At the r2SCANh level, Ir6 O36 Sb1 Y17 (space group P1, no. 1) shows a magnetic moment per atom of 0.0 μ_B/atom.

According to r²SCAN, Fe1 P27 Zr26 (space group Fm-3m, no. 225) has a magnetic moment per atom of 0.1 μ_B/atom.

According to HSE06, Ag1 K1 Se1 (space group P4/nmm, no. 129) has a magnetic moment per atom of 0.0 μ_B/atom.

At the r2SCAN+rVV10 level, Sc1 Ti1 (space group Pbcm, no. 57) shows a magnetic moment per atom of 0.0 μ_B/atom.